At the r²SCAN on r²SCAN+rVV10 geometries level, a Ga atom (in C2H6Ga; bonded to 2 C, and to As of the surface) of reacted GaMe3 (split into C2H6Ga (on As) and CH3 (on Ga)) on clean In0.5Ga0.5As(110) (coverage 0.69 per nm²) (remark: the alloy is an ordered stand-in; other products may be lower) shows a Bader charge on Ga in the ground state of 1.08 e, a Q_Bader of Ga (final state, incl. core-hole charge) of 1.15 e and a screening electrons gained by the adsorbate with the core hole (Bader count, which overstates charge transfer) of 0.59.